[r2SCAN meta-GGA] MoTi3Si2C6 (C2), (100) slab, film thickness 4.8 Å: density of states within about 0.2 eV of the Fermi level = 0.268 states/eV per atom
[DFT-LDA] Co3NiSi4 (R3), neutral Ni vacancy, 32-atom cell: density of states within about 0.4 eV of the Fermi level = 0.345 states/eV per atom